| formula | symmetry | method | V/N [Å³/atom] |
|---|---|---|---|
| RbSiF5 | Pnma | PBE0 | 15.7 |
| monoclinic ScMnO₃ | No. 9 | r2SCAN+U+rVV10 | 10.9 |